{"compound": "Ir", "space_group": "Fm-3m", "system": "cleavage through a sheet of V on Ir sites in the (111) plane, 3.91 V per nm² or 1 per 4 primitive cells of the plane, neutral cell, cut between atomic planes 2.22 Å apart", "method": "PBEsol on rescaled r2SCAN geometries", "remark": "the same calculation in r2SCAN missed its lab check; may be of another magnetic state", "change in relaxed work of separation per V atom (bulk-to-surface segregation energy, negative if embrittling) [eV]": 0.54, "relative change in relaxed W_sep vs. the pure crystal [%]": 6.4}